First-principles data

Cd2HgZn3S6 (P3m1) by r2SCAN → calculated smallest direct gap 1.279 eV
Ni$_3$AgAu$_2$In$_6$ (R-3) by HSE06 → formation energy per atom -0.1 eV per atom
Sn2PtS4Se2 (C2/m), +1% biaxial strain in the (100) plane, other dimensions held by rVV10 → elastic strain energy 1.681 meV per atom, mean in-plane stress (negative in compression) 1.127 GPa
TaTiMo$_2$P$_4$ (Amm2) by PET-OMat-S (machine-learned potential) → B$_0$ 182 GPa
tungstenite (WS$_2$) (P6$_3$/mmc), at 3 GPa by LDA → calculated E$_{gap}$ 0.6 eV [observed: WS2 (2H, P63/mmc) at ambient pressure: band gap = 1.35 eV (bulk)]
TaNbMo$_2$ (Pm) by OFR2 → N(E) within ~0.2 eV of E$_F$ 0.661 states/eV per atom, mean magnitude of the group velocity on the Fermi surface 6.014 10⁵ m/s
CdZn$_5$S$_3$Se$_3$ (P3m1) by PBEsol+U → hole effective mass m$_h$* harmonically averaged over directions 0.368 m_0
MgCu$_2$SiTe$_3$Se (Cm) by PBEsol (remark: doubtful) → static k value 12